First-principles data

| Crystal | Case | Theory | Remark | Result |
|---|---|---|---|---|
| 2×1 reconstruction of the clean Si(001) surface | reaction SiH3CH3(g) → SiH2CH3* + H* (dissociative adsorption) at the two atoms of one dimer (bare Si and bare Si), surface supercell of 2.36 nm² | transition-state theory on rev-vdW-DF2//r2SCAN+rVV10 | r2SCAN+rVV10 missed its lab check on barriers | log10 of the rate constant of crossing the barrier in s⁻¹ (from the adsorbed state, 800 °C) 10.6; log10 of the rate constant of crossing the barrier in s⁻¹ (from the adsorbed state, 1000 °C) 10.9 |
| otherwise clean Si(001)-2×1 with rebonded SB steps | reaction CH3* + H* → CH4(g) (recombinative desorption) at the two atoms of the upper terrace's last dimer (Ge-CH3 and Ge-H), 4.73 nm² cell | transition-state theory on r2SCAN+rVV10 | this method missed its lab check on barriers; a higher saddle may lie on the way; other bonds change too; the steps were kept buckled, though a level form with spins is lower in some methods; the surface rearranged as it relaxed | log10 of the rate constant of crossing the barrier in s⁻¹ (400 °C) -2.5; log10 of the rate constant of crossing the barrier in s⁻¹ (600 °C) 1.2; log10 of the rate constant of crossing the barrier in s⁻¹ (800 °C) 3.5; log10 of the rate constant of crossing the barrier in s⁻¹ (1000 °C) 5.1 |
| otherwise clean Si(001)-2×1 with one P atom occupying the closest equivalent top site that is not bonded to the site | reaction H* + H* → H2(g) (recombinative desorption) at the two atoms of one dimer (Si-H and Si-H), surface supercell of 2.36 nm² | transition-state theory on RPBE//r2SCAN+rVV10 | r2SCAN+rVV10 missed its lab check on barriers | log10 of the rate constant of crossing the barrier in s⁻¹ (400 °C) -4.2; log10 of the rate constant of crossing the barrier in s⁻¹ (600 °C) -0.2; log10 of the rate constant of crossing the barrier in s⁻¹ (800 °C) 2.4; log10 of the rate constant of crossing the barrier in s⁻¹ (1000 °C) 4.2 |
| bare α-MoO3(010) | ligand transfer O* + BBr3 → O-BBr2* + Br*, which hands Br to a top Mo atom (originally bonded to 6 O), 1.29 nm² cell | transition-state theory on r2SCAN+rVV10 | not checked against measurements; a higher saddle may lie on the way; its electronic state is in doubt; the saddle covers only a later part of the step; the slab may be too thin | log10 of the rate constant of crossing the barrier in s⁻¹ (from the adsorbed state, 150 °C) 6.9; log10 of the rate constant of crossing the barrier in s⁻¹ (from the adsorbed state, 250 °C) 7.9; log10 of the rate constant of crossing the barrier in s⁻¹ (from the adsorbed state, 350 °C) 8.7 |